r²SCAN+rVV10 predicts that Sr₃Zn₂Bi₄ [C2/m] has a bare Drude plasma energy of 2.64 eV, a smallest principal Drude plasma energy ħω_p of 1.10 eV, a lowest plasmon energy of 10.96 eV, a total solar absorptance of an opaque surface of 53 %, a T_lum (film thickness 10 nm) of 30 % and a hyperbolic window width of 0.03 eV.
DFT-r2SCAN predicts that Na₆OSe₂ [P3̄m1] has a conduction-band effective mass of 0.26 m₀.
DFT-r2SCAN predicts that ZrNi4Zn8 [I4/mmm] has an interband ε2 at 0.5 eV of 126, an interband ε2 at 0.75 eV of 71, an interband ε2 at 1 eV of 39, an interband ε2 at 1.25 eV of 25, an interband ε2 at 1.5 eV of 18 and an interband ε2 at 2 eV of 18.
DFT-r2SCAN gives NpTaO₆ [C2/m] an average Bader volume of Np of 13.3 Å^3, an average Bader volume of Ta of 9.1 Å^3 and an average Bader volume of O of 15.7 Å^3.